DFT results

NiPt3Pd2Au2 [Fmm2, no. 42], +2.25% biaxial strain parallel to (010) by AM05 => average DOS within approximately ±0.2 eV of the Fermi level 1.524 states/eV per atom, spin polarization near EF -44.74 %, maximum spin magnetic moment on a single atom 0.827 μB
LiZrNbAg [Pmm2, no. 25], +1% biaxial strain parallel to (100) by GGA-PBE => average DOS within approximately ±0.2 eV of the Fermi level 0.981 states/eV per atom, avg. in-plane stress (+ = tension) 1.389 GPa
TaMoN2 [P-3m1, no. 164], -0.8% biaxial strain parallel to (10-10) by GGA-PBEsol => average DOS within approximately ±0.2 eV of the Fermi level 0.380 states/eV per atom, average vF 6.307 10⁵ m/s, strain energy 3.385 meV atom⁻¹, avg. in-plane stress (+ = tension) -6.093 GPa
ReMoSSe3 [P3m1, no. 156] by rSCAN => average DOS within approximately ±0.2 eV of the Fermi level 0.489 states/eV per atom
BaLaCu2O6 [P4/mmm, no. 123] by GGA-PBE (remark: doubtful) => average DOS within approximately ±0.2 eV of the Fermi level 0.351 states/eV per atom
Hf3Zr2N5 [I4/mmm, no. 139], sheared by +6.75% between the [100] and [001] axes by LDA => average DOS within approximately ±0.2 eV of the Fermi level 0.300 states/eV per atom, strain energy 21.40 meV atom⁻¹, shear stress component 9.073 GPa
TaNb2N3 [P-3m1, no. 164], pressure: 10 GPa by vdW-DF => average DOS within approximately ±0.2 eV of the Fermi level 0.439 states/eV per atom
Ti3Sn [Pm-3m, no. 221] by r²SCAN => average DOS within approximately ±0.2 eV of the Fermi level 1.194 states/eV per atom, G_VRH 49.17 GPa, VRH-averaged elastic modulus E 130.1 GPa, elastic tensor component C11 145.4 GPa, elastic tensor component C12 111.2 GPa, elastic tensor component C44 96.19 GPa